Simulation summary

formula, symmetry, theory, cohesive energy correction ΔE_coh from AFQMC [eV per atom]
BeCN2, Pna21, AFQMC on cohesion (against r2SCAN), -0.03
GeSiON2, Cm, AFQMC on cohesion (against r2SCAN), 0.07
lithium beryllium nitride LiBe4N3, R-3m, AFQMC on cohesion (against r2SCAN), -0.11
bismuth tin oxide Bi2SnO6, P312, AFQMC on cohesion (against r2SCAN), 0.00
BiAl(BO3)2, C2, AFQMC on cohesion (against r2SCAN), -0.05
Al2MgTeSe3, P1, AFQMC on cohesion (against r2SCAN+rVV10), -0.08
zinc blende BeO, -, AFQMC on cohesion (against r2SCAN), -0.14
thallium cadmium gold sulfide TlCd2AuS4, I4/m, AFQMC on cohesion (against r2SCAN), 0.05
Ag3HSe2O8, P-1, AFQMC on cohesion (against r2SCAN), -0.01
Al2CuPN4, Pmn21, AFQMC on cohesion (against r2SCAN), 0.03
lithium beryllium aluminum oxide LiBe2AlO4, R-3m, AFQMC on cohesion (against r2SCAN), -0.03
potassium mercury phosphide K4HgP2, R-3m, AFQMC on cohesion (against r2SCAN+rVV10), -0.11
AlBO3, C2/c, AFQMC on cohesion (against r2SCAN), -0.03
LiB2CN, Pnma, AFQMC on cohesion (against r2SCAN), -0.04
CaMgTe2, P3m1, AFQMC on cohesion (against r2SCAN+rVV10), -0.22
GeSi, R-3m, AFQMC on cohesion (against r2SCAN+rVV10), -0.04
calcium magnesium beryllium phosphide CaMgBe4P4, P-3m1, AFQMC on cohesion (against r2SCAN), -0.07
sodium lithium mercury oxide NaLiHgO2, Cccm, AFQMC on cohesion (against r2SCAN), -0.01
indium aluminum phosphide InAl3P4, P-43m, AFQMC on cohesion (against r2SCAN), 0.08
radium calcium molybdenum oxide Ra2CaMoO6, Fm-3m, AFQMC on cohesion (against r2SCAN), 0.00
Al2O3, Pbcn, AFQMC on cohesion (against r2SCAN), 0.00
mercury beryllium telluride HgBeTe2, I-42d, AFQMC on cohesion (against r2SCAN+rVV10), -0.17
lead tin telluride PbSnTe2, P4/mmm, AFQMC on cohesion (against r2SCAN+rVV10), -0.05
CuLiP2N4, I-4, AFQMC on cohesion (against r2SCAN), 0.03
copper sulfide Cu2S, Cmc21, AFQMC on cohesion (against r2SCAN), -0.14
Na3MoN3, Cmc21, AFQMC on cohesion (against r2SCAN), 0.09
ZrOSe, P4/nmm, AFQMC on cohesion (against r2SCAN+rVV10), -0.07